First-principles data

When ytterbium silver oxide (YbAgO2) (R-3m) (for T = 600 K) is calculated with r2SCAN, the cubic forces at classical thermal displacements percent of harmonic is 28, the four phonon percent of heat carrying phonons scattering is 36 and the tunnelling percent of conductivity is 2.
When CsIO3 (Pmn21) is calculated with r2SCAN, the strongest infrared line is 742 cm-1, the strongest infrared line's intensity is 671 km/mol, the total infrared intensity is 1921 km/mol and the highest polar longitudinal frequency is 808 cm-1.
We ran r2SCAN with spin–orbit coupling on holes in MgZnSnO4 (Imma) and found that its Seebeck coefficient at 900 K (doping 1e+18 per cm³) is 881 μV/K, its Seebeck coefficient at 900 K (doping 1e+19 per cm³) is 683 μV/K, its Seebeck coefficient at 900 K (doping 1e+20 per cm³) is 485 μV/K and its Seebeck coefficient at 900 K (doping 1e+21 per cm³) is 290 μV/K.
We ran r2SCAN with spin–orbit coupling on electrons in K2NiF4-type Ca2SiO4 and found that its highest power factor over relaxation time (300 K) is 3.3 ×10¹⁰ W/(m K² s), its highest power factor over relaxation time (600 K) is 9.1 ×10¹⁰ W/(m K² s) and its highest power factor over relaxation time (900 K) is 16 ×10¹⁰ W/(m K² s).
We ran PBEsol on C1 Si9 Ti15 (P6_3mc) and found that its resistivity rise at 300 K is 0.39 % per K, its resistivity at 77 K is 9.7 μΩ cm, its resistivity of 8nm wire along best of three axes at 300 K is 62 μΩ cm, its current weighted mean free path at 300 K is 2.8 nm, its Drude lifetime at 300 K is 13 fs and its electronic thermal conductivity by Wiedemann Franz at 300 K is 8.4 W/(m K).
When Mn2 P1 S6 (P-31m) is calculated with r2SCAN+rVV10, the nearest neighbours (P–S) is 2.27 Å and the nearest neighbours (Mn–S) is 2.32 Å.
When yttrium scandium nitride (Y2ScN3) (Immm) is calculated with r2SCAN, the volume is 14 Å³ per atom.
We ran r2SCAN with spin–orbit coupling on holes in silver rhodium sulfide (AgRhS2) (R-3m) (remark: The undoped crystal's own electrons and holes change the coefficient by 10 μV/K or more up to 10¹⁸ per cm³ at 600 K and up to 10¹⁹ at 900 K, and the second set's often at heavier doping and lower temperature too. Those values, of which some even have their sign reversed, hang on the gap, and on giving electrons and holes the same relaxation time. r2SCAN usually makes a gap too narrow. HSE06 gives these bands a gap of 1.64 eV) and found that its Seebeck coefficient at 600 K (doping 1e+18 per cm³) is 763 μV/K, its Seebeck coefficient at 600 K (doping 1e+19 per cm³) is 583 μV/K, its Seebeck coefficient at 600 K (doping 1e+20 per cm³) is 385 μV/K and its Seebeck coefficient at 600 K (doping 1e+21 per cm³) is 196 μV/K.